When ordered Sc0.5In0.5N [R3m, rhombohedral] (ε_biax = -1.5% in the (0001) plane) is calculated with DFT (PBEsol), the softest optical mode frequency at q = 0 (negative if unstable) is 99.18 1/cm, the average κ_L at 300 K is 60.79 W/(m·K), the κ_lat ⊥ c at 300 K is 72.96 W/(m·K), the c-axis phonon thermal conductivity κ_ph at T = 300 K is 36.45 W/(m·K) and the orientation-averaged phonon thermal conductivity at 300 K for isotopically pure material is 61.08 W/(m·K). When monoclinic NiP2 (ε_biax = +1.5% in the (010) plane) is calculated with GAM, the softest optical mode frequency at q = 0 (negative if unstable) is 125.6 1/cm. We ran PET-MAD-S 1.6+D3(BJ) (machine-learned potential) on MgCaS2O8 [R-3, rhombohedral] and found that its softest optical mode frequency at q = 0 (negative if unstable) is 80.15 1/cm. We ran DFT (PBEsol) on Pb5SSe3Te [I4mm] and found that its softest optical mode frequency at q = 0 (negative if unstable) is -35.63 1/cm. We ran r²SCAN+rVV10 on r-BN [R3m] (at 1.5 GPa) and found that its softest optical mode frequency at q = 0 (negative if unstable) is 754.2 1/cm, its average κ_L at 300 K is 298.2 W/(m·K), its κ_lat ⊥ c at 300 K is 439.9 W/(m·K) and its orientation-averaged phonon thermal conductivity at 300 K for isotopically pure material is 362.2 W/(m·K). As measured, BN (cubic, F-43m) at ambient pressure has a thermal conductivity of 6 W/(cm K), or 600 W/(m K) (polycrystal). As measured, BN (hexagonal, P63/mmc) at ambient pressure has a thermal conductivity of 400 W/(m K) (in the basal plane). When Pb2NbCGe2 [I-4m2, tetragonal] is calculated with hybrid DFT (HSE06), the softest optical mode frequency at q = 0 (negative if unstable) is -56.57 1/cm. When AsO2 [Im-3m, cubic] is calculated with r²SCAN+D3(BJ), the softest optical mode frequency at q = 0 (negative if unstable) is 118.4 1/cm. When Ge2TiNbO6 [R3, rhombohedral] is calculated with r²SCAN+rVV10, the softest optical mode frequency at q = 0 (negative if unstable) is 72.33 1/cm. When AgTi5 [Cmmm, orthorhombic] is calculated with EAM (force field), the softest optical mode frequency at q = 0 (negative if unstable) is 124.8 1/cm. We ran r²SCAN+D3(BJ) on H4SnP2F2 [C2/m, monoclinic] and found that its softest optical mode frequency at q = 0 (negative if unstable) is 64.81 1/cm. We ran DFT (r2SCAN) on BaTeWO6 [P3] and found that its softest optical mode frequency at q = 0 (negative if unstable) is 58.50 1/cm, its average electronic part of the relative permittivity is 3.749, its static refractive index n(0) averaged over directions is 1.936 and its signed birefringence (n_ε − n_ω) is -0.337. We ran DFT (PBEsol) on wurtzite ZnO and found that its softest optical mode frequency at q = 0 (negative if unstable) is 88.53 1/cm, its average κ_L at 300 K is 47.63 W/(m·K), its κ_lat ⊥ c at 300 K is 45.83 W/(m·K), its c-axis phonon thermal conductivity κ_ph at T = 300 K is 51.23 W/(m·K) and its orientation-averaged phonon thermal conductivity at 300 K for isotopically pure material is 52.79 W/(m·K). Experimentally, it has a thermal conductivity of 0.54 W/(cm K) (wurtzite, 300 K), a thermal conductivity of 60 W/(m K) (wurtzite, in the basal plane) and a thermal conductivity of 54 W/(m K) (single crystal, along c, 300 K). We ran DFT (PBEsol) on FePbO3 [Pm-3m, cubic] and found that its softest optical mode frequency at q = 0 (negative if unstable) is 68.43 1/cm. We ran DFT (PBEsol) on Zn6MgS6Se [R3m] and found that its softest optical mode frequency at q = 0 (negative if unstable) is 29.10 1/cm. When CuNiRhHf [Pmmm, orthorhombic] (ε_biax = -1.6% in the (001) plane) is calculated with GAM, the softest optical mode frequency at q = 0 (negative if unstable) is 132.2 1/cm. We ran HSE06+D3 on C5N4 [R3c, rhombohedral] (under 1 GPa pressure) and found that its softest optical mode frequency at q = 0 (negative if unstable) is 59.07 1/cm. We ran PET-MAD-S 1.6+D3(BJ) (machine-learned potential) on ZnN6 [P2_1/c, monoclinic] and found that its softest optical mode frequency at q = 0 (negative if unstable) is 29.60 1/cm. We ran PET-OMAD-S (machine-learned potential) on CuAuBa2 [R3m, rhombohedral] ([1-100] axis strained by +2.4%, remaining dimensions unchanged) and found that its softest optical mode frequency at q = 0 (negative if unstable) is 48.26 1/cm. We ran DFT (r2SCAN) on Sn2Ba [Imma, orthorhombic] and found that its softest optical mode frequency at q = 0 (negative if unstable) is 43.87 1/cm. We ran DFT (r2SCAN) on PbRb2Sb2 [Ibam, orthorhombic] (lattice fixed to that of Cs2PbSb2) and found that its softest optical mode frequency at q = 0 (negative if unstable) is 32.38 1/cm. When Cu3Ir2Pt [P-6m2, hexagonal] (ε_biax = +0.75% in the (0001) plane) is calculated with DFT (PBEsol), the softest optical mode frequency at q = 0 (negative if unstable) is 43.05 1/cm. When PtLaSi [I4_1md, tetragonal] (ε_biax = -0.5% in the (001) plane) is calculated with DFT (PBEsol), the softest optical mode frequency at q = 0 (negative if unstable) is 69.01 1/cm. When Al4N2PAs [R3m, rhombohedral] is calculated with DFT (r2SCAN), the softest optical mode frequency at q = 0 (negative if unstable) is 77.50 1/cm. When Ir2MoHf3 [Cmmm, orthorhombic] is calculated with PET-MAD-S 1.6 (machine-learned potential), the softest optical mode frequency at q = 0 (negative if unstable) is 84.42 1/cm. We ran PET-MAD-S 1.6 (machine-learned potential) on Pb4SSe2Te [P4mm] and found that its softest optical mode frequency at q = 0 (negative if unstable) is -70.72 1/cm. When WNi3Ga2 [P4/mmm] is calculated with SevenNet-0 (machine-learned potential) (remark: doubtful: it relaxed to a cell whose proportions differ from the given one's by over 8%), the softest optical mode frequency at q = 0 (negative if unstable) is 90.73 1/cm. We ran DFT (PBEsol) on double perovskite TaLa2NaO6 and found that its softest optical mode frequency at q = 0 (negative if unstable) is 58.76 1/cm, its average electronic part of the relative permittivity is 4.563 and its static refractive index n(0) averaged over directions is 2.136. We ran DFT (PBEsol) on Ni3N [P-6m2] and found that its softest optical mode frequency at q = 0 (negative if unstable) is 107.7 1/cm. When SnGaAg2Sr [Imm2, orthorhombic] is calculated with DFT (PBEsol), the softest optical mode frequency at q = 0 (negative if unstable) is 59.98 1/cm. We ran DFT (r2SCAN) on FePtSi2 [P4/mmm] and found that its softest optical mode frequency at q = 0 (negative if unstable) is 37.50 1/cm. We ran DFT (PBEsol) on GaAuYMg [F-43m, cubic] ([110] axis strained by +2%, remaining dimensions unchanged) and found that its softest optical mode frequency at q = 0 (negative if unstable) is 79.35 1/cm. We ran DFT (PBEsol) on NbNi [P2_1/m, monoclinic] and found that its softest optical mode frequency at q = 0 (negative if unstable) is 99.12 1/cm.